Simulation summary

When cyclo[CH(O)CH2CH2CHCHCH2CH2CH]* → cod* + O* on Ru(0001) (cod: 1,5-cyclooctadiene) is calculated with harmonic transition-state theory on r²SCAN+rVV10//rev-vdW-DF2 (remark: the same calculation in rev-vdW-DF2 missed its lab check on barriers), the log10 of the rate constant of the forward reaction in s⁻¹ at 200 °C is 4.1, the log10 of the rate constant of the forward reaction in s⁻¹ at 300 °C is 5.7, the log10 of the rate constant of the forward reaction in s⁻¹ at 400 °C is 6.9 and the log10 of the backward rate constant in site⁻¹ s⁻¹ at 300 °C and unit coverages is -4.8. We ran harmonic transition-state theory on rev-vdW-DF2 on CH3C(CH)(CH3)NH2* + O* -> CH3C(C)(CH3)NH2* + OH* on Mo (110) (remark: this method missed its lab check on barriers) and found that its log₁₀(k1/s⁻¹), forward step, per site with θ = 1 for each adsorbed reactant, T = 200 °C is 0.5, its log₁₀(k1/s⁻¹), forward step, per site with θ = 1 for each adsorbed reactant, T = 300 °C is 2.7, its log₁₀(k1/s⁻¹), forward step, per site with θ = 1 for each adsorbed reactant, T = 400 °C is 4.3 and its log10 of the backward rate constant in site⁻¹ s⁻¹ at 300 °C and unit coverages is 7.9.